According to PBE+D3(BJ), ScBiSb2Te6 (Pm) has a formation energy of -0.42 eV/atom.
At the PBE+D3 level, MgGePAs (R3m) (remark: doubtful: it includes the strain energy of another functional's geometry) shows a formation energy of -0.13 eV/atom.